{"formula": "Sc2InO", "sg": "R-3m", "xc": "MACE-MPA-0 (machine-learned potential)", "lowest zone-center optical phonon frequency (negative if imaginary) [1/cm]": 94.74}